DFT results

Rb2Os2Mo6O27 in R-3 by r²SCAN+U => volume 18.9 Å³ per atom
Ag₂BrCl in No. 123 by r²SCAN+rVV10 => volume 22.2 Å³ per atom